First-principles data

| formula | space group | theory | high-frequency dielectric constant | refr. index | birefringence δ | sub-bandgap reflectance | electronic polarizability [Å³ per formula unit] |
|---|---|---|---|---|---|---|---|
| BaAg₂F₈ | No. 82 | HSE | 2.66 | 1.63 | 0.168 | 0.057 | 14.5 |